Calculated properties

Mg₄SnSb [P4/mmm, tetragonal], (101) surface plane, 11.8 Å film
functional: DFT-r2SCAN
remark: doubtful
density of states within about 0.2 eV of the Fermi energy: 0.482 states/eV per atom